| Compound | System | Method | Remark | Result |
|---|---|---|---|---|
| amorphous In-Ga-Zn oxide (In:Ga:Zn = 10:1:1) | O atom (of a hydroxyl; neighbours In at 2.24 Å (which has 6 O), In at 2.28 Å (6 O), In at 2.36 Å (6 O); H at 0.974 Å; 0.97 Å from the defect) at interstitial H (charge +1; as a hydroxyl; nearest metals In at 2.5 Å, In at 2.6 Å, In at 2.7 Å, In at 2.9 Å and In at 3.1 Å), 1 eV broadening, energy scale calibrated to ZnO's measured peak | r²SCAN with half a core hole | such values missed their lab check; a learned potential made the glass; includes a lasting rearrangement of the glass | onset of the O K-edge absorption (where the cross-section reaches 0.25 Mb) 533.45 eV; centroid of the O K-edge absorption (over 528 to 548 eV) 539.58 eV; peak energy of the O K-edge absorption (the only peak) 537.7 eV |
| amorphous ternary oxide containing indium and gallium in a mole ratio of 3 to 1 | O atom (of a hydroxyl; neighbours In at 2.13 Å (which has 6 O), In at 2.27 Å (6 O), In at 2.30 Å (6 O); H at 1.003 Å; 1.0 Å from the defect) at interstitial H (charge +1; as a hydroxyl; nearest metals In at 2.5 Å, In at 2.7 Å, In at 2.7 Å, In at 2.9 Å and In at 3.0 Å), broadening of 1 eV, energy axis shifted so the ZnO peak matches experiment | r²SCAN with half a core hole | such values missed their lab check; a learned potential made the glass; includes a lasting rearrangement of the glass | onset of the O K-edge absorption (where the cross-section reaches 0.25 Mb) 533.65 eV; centroid of the O K-edge absorption (over 528 to 548 eV) 539.81 eV; peak energy of the O K-edge absorption (1st of 2 peaks) 535.2 eV; peak energy of the O K-edge absorption (2nd of 2 peaks) 540.6 eV |
| amorphous indium gallium zinc oxide with an atomic ratio of In:Ga:Zn = 3:1:2 | O atom (neighbours Ga at 1.82 Å (which has 4 O), Ga at 1.84 Å (4 O), In at 2.27 Å (6 O)), pristine, quenched model 4, 1 eV broadening, energies calibrated against the measured ZnO peak | r²SCAN with a full core hole | such values missed their lab check; a learned potential made the glass | onset of the O K-edge absorption (where the cross-section reaches 0.25 Mb) 532.52 eV; centroid of the O K-edge absorption (over 528 to 548 eV) 538.58 eV; peak energy of the O K-edge absorption (1st of 2 peaks) 534.5 eV; peak energy of the O K-edge absorption (2nd of 2 peaks) 542.5 eV |
| amorphous InGaZnO4 of low density (5.53 g/cm³) | O atom (neighbours Ga at 1.85 Å (which has 4 O), In at 2.07 Å (4 O), In at 2.16 Å (5 O); 2.84 Å from the defect) at an O vacancy (charge +2; the missing O was bonded to 1 In, 1 Ga and 1 Zn; nearest metals Ga at 1.8 Å, Zn at 1.8 Å, In at 2.2 Å, Zn at 2.8 Å and Zn at 3.3 Å), 1 eV broadening, energy scale calibrated to ZnO's measured peak | LAK with a full core hole on r²SCAN geometries | such values missed their lab check; a learned potential made the glass | onset of the O K-edge absorption (where the cross-section reaches 0.25 Mb) 531.20 eV; centroid of the O K-edge absorption (over 528 to 548 eV) 538.55 eV; peak energy of the O K-edge absorption (1st of 4 peaks) 532.7 eV; peak energy of the O K-edge absorption (2nd of 4 peaks) 537.7 eV; peak energy of the O K-edge absorption (3rd of 4 peaks) 540.5 eV; peak energy of the O K-edge absorption (4th of 4 peaks) 544.5 eV |